Simulation summary

DFT-r2SCAN run on Hf4GaC2As in P-6m2 finished: absorption of a small sphere in water (400 to 700 nm) = 16 μm²/μm³, absorption of a small sphere in water (700 to 1350 nm) = 5.8 μm²/μm³
DFT-r2SCAN run on TiNbGe2Sb2 in P4mm finished: states at the Fermi level = 0.33 per eV per atom
r2SCAN+rVV10 run on Rb5TaS4F2 in Amm2 finished: electron density of states mass = 2.6 m_e, effective density of conduction states at 300 K = 1e+20 per cm³, distance to the next conduction band = 0.01 eV, hole mass = 6.9 m_e, hole density of states mass = 8.4 m_e, effective density of valence states at 300 K = 6.2e+20 per cm³
DFT-r2SCAN run on AgPdSnS4 in Imma finished: electrons per atom (filled shells, Sn 5p) = 1.9, electrons per atom (filled shells, S 3p) = 4.6, band centre from the Fermi level (filled shells, S 3p) = -3.89 eV